Simulation summary

Ir5Si11 (#229) was studied in r2SCAN, where its total magnetic moment per atom equals 0.00 μB/atom.

Within r2SCAN+rVV10, NaMg2Zr3 (#187) is found to have a total magnetic moment per atom of 0.00 μB/atom.

Ca12Y18ZnGe18 (#166) was studied in r2SCAN (remark: the magnetic order is undecided), where its total magnetic moment per atom equals 0.08 μB/atom.

GeS (#148) was studied in r2SCAN+rVV10, where its total magnetic moment per atom equals 0.00 μB/atom.